Simulation summary

crystal, case, theory, remark, result
hydrogenated amorphous carbon (a-C:H) with 36% H (modelled as C96H54), "reaction C=C + H2O → C(OH)-CH of one molecule with one C=C bond, at one 1.35 Å bond picked for a low transition state, with the attacked C bonded to 3 C, and the double bond's other C to 3 C at angles of 109° and 115° to the bond", r²SCAN+rVV10, this method missed its lab check on reaction energies; the glass is a bond-switching model, "ΔG_r (T = 25 °C, p_i = 1 bar for every gas) 0.72 eV; ΔG_r (T = 400 °C, p_i = 1 bar for every gas) 1.38 eV; ΔG_r (T = 900 °C, p_i = 1 bar for every gas) 2.22 eV"
amorphous InGaZnO4 with a low mass density of 4.75 g cm⁻³, "O atom (bonded to 3 In; 3.35 Å from the defect) at interstitial H (charge -1; as a hydroxyl; nearest metals Zn at 2.5 Å, In at 2.7 Å, In at 2.7 Å, Ga at 2.9 Å and Ga at 3.6 Å)", HSE06 on r²SCAN geometries, "such values missed their lab check; a learned potential made the glass; it may ionize in a larger cell; metals trap two of the electrons, and in HSE06 such forms are almost never as stable as charge +1", ¹⁷O quadrupole coupling constant (C_Q) 5.94 MHz
imidazole adsorbed on bare W(110), molecularly adsorbed at 0.88 per nm², r²SCAN+rVV10, this method missed its lab check, ΔE_ads (negative means binding) -2.84 eV
SiO2(101) (α-cristobalite) with a surface hydroxyl density of 4.9 nm⁻² in the form of single silanols, "etch step (*O)2(*S)SiF + HF(g) → (*O)(*S)SiF2 + *OH (HF breaking the Si-O back bond; S in place of one of the site's O neighbours), 1.63 nm² surface cell", HSE06-D3(BJ)//r²SCAN+rVV10, r2SCAN+rVV10 missed its lab check on barriers, "intrinsic barrier from the adsorbed state 1.73 eV; TS energy relative to separated reactants 1.04 eV; E_a,rev 0.86 eV"